PBE predicts that a (101)-oriented As₂Co₂La surface (I4/mmm, No. 139) (3.8 Å thick layer) has a mean NN distance of 2.411 angstrom, a film thickness (nucleus to nucleus) of 2.831 angstrom and a separation of the closest pair of atoms of 2.305 angstrom.

PBE gives a (111)-oriented bcc W surface (7.4 Å thick layer) a mean NN distance of 2.608 angstrom, a film thickness (nucleus to nucleus) of 5.932 angstrom and a separation of the closest pair of atoms of 2.535 angstrom.